First-principles data

* Hf2ZrCo3 (P4/mmm): PET-OMat-S (machine-learned potential) bulk modulus 136 GPa
* Co2PtNi2(001) surface (C2/m), d_slab = 4.0 Å: HSEsol (remark: doubtful: the run may have ended in a false, metastable or unconverged electronic or spin state) density of states within about 0.2 eV of the Fermi level 0.356 states/eV per atom, spin polarisation near the Fermi level -29.78 %, largest spin moment on one atom 2.138 μB
* YScIn2N4 (C2/m), hafnium incorporated on the scandium sublattice (Hf_Sc), site fraction 1/4: MS0 (remark: doubtful: it includes the strain energy of another functional's geometry) substitution energy 0.67 eV
* Ba3SrTa2O9 (P6_3/m), selenium incorporated on the oxygen sublattice (Se_O) (5-fold site), site fraction 1/18: DFT-HSE06 calculated widest gap near the Fermi level 3.457 eV, calculated gap between filled and empty levels 3.457 eV
* ZrTi4Pt3Si8 (Pm): r2SCAN+rVV10 density of states within about 0.4 eV of the Fermi level 0.490 states/eV per atom
* CsTiSe2 (C2/c): DFT-PBEsol formation energy -1.21 eV per atom
* ZrTiSb2 (P21), neutral Zr-on-Sb antisite (next to 6 Sb, 3 Ti and 4 Zr), 32-atom cell, from the pure elements: r2SCAN+SOC (remark: doubtful: it includes the strain energy of another functional's geometry) formation energy 1.41 eV
* IrCo3Si2 (Pmc2_1), neutral oxygen interstitial defect (O_i), relative to the pure elements, supercell of 24 atoms: DFT (LDA) (remark: doubtful: it includes the strain energy of another functional's geometry) formation energy 1.13 eV